DFT results

According to band alignment in G0W0 (on r²SCAN's bands), the (01-1) surface of BiZrO4 [P-1, triclinic] (remark: about 0.4 eV less on a face of like energy) has an electron affinity by G0W0 of 4.59 eV and a margin for making oxygen at pH 7 by G0W0 of 1.67 eV.

At the G0W0 from r²SCAN, with the vacuum from r²SCAN level, the (010) surface of sodium tetratellurite [P-1, triclinic] shows an electron affinity by G0W0 of 2.46 eV and an ionisation energy by G0W0 at the most stable face of 7.45 eV.

At the G0W0 from r²SCAN, with the vacuum from r²SCAN level, the (011) surface of cristobalite-type phosphorus oxynitride [I2_12_12_1, orthorhombic] (remark: about 0.6 eV less on a face of like energy) shows an electron affinity by G0W0 of 2.85 eV and an ionisation energy by G0W0 at the most stable face of 10.91 eV.

According to band alignment in G0W0 (on r²SCAN's bands), the (010) surface of wolframite-type magnesium tungsten oxide [P2/c, monoclinic] has an electron affinity by G0W0 of 2.97 eV, a margin for making hydrogen at pH 7 by G0W0 of 1.05 eV, a margin for making oxygen at pH 7 by G0W0 of 3.11 eV and a limiting margin for splitting neutral water by G0W0 at the most stable face of 1.05 eV.

At the G0W0 from r²SCAN, with the vacuum from r²SCAN level, the (10-10) surface of wurtzite aluminum nitride [P6_3mc, hexagonal] shows an electron affinity by G0W0 of 1.11 eV and an ionisation energy by G0W0 at the most stable face of 7.48 eV. Experimentally, AlN (P63mc) has an electron affinity of 1.9 eV and an ionisation energy of 9.5 eV (air-exposed epitaxial film, unchanged after sputter and anneal, synchrotron ARUPS).

According to band alignment in G0W0 (on r²SCAN's bands), the (001) surface of scheelite strontium tungstate has an electron affinity by G0W0 of 1.80 eV.

At the G0W0 from r²SCAN, with the vacuum from r²SCAN level, the (010) surface of LiSiON [Pca2_1, orthorhombic] shows an electron affinity by G0W0 of -0.80 eV and an ionisation energy by G0W0 at the most stable face of 7.53 eV.

According to G0W0 from r²SCAN, with the vacuum from r²SCAN, the (110) surface of La3InO6 [Cmc21] has an electron affinity by G0W0 of 1.55 eV and an ionisation energy by G0W0 at the most stable face of 6.23 eV.